We ran r2SCAN ΔSCF on the N–Al complex (N_O–Al_Mg) in MgO (magnesium monoxide) (charge 0, atom: Mg with 1 N at 2.07 Å and 5 O at 2.11 to 2.14 Å, 2.1 Å from the defect) (remark: such values missed their lab check, which had only other elements; the frozen core may make Mg's shifts 10 to 20% too large) and found that its Mg 2p binding energy shift with respect to the pristine bulk is -0.53 eV, its initial-state term of ΔEB(Mg 2p) (defective minus perfect crystal) is -0.44 eV and its core-hole screening component of the magnesium 2p XPS chemical shift vs. the defect-free crystal is -0.09 eV.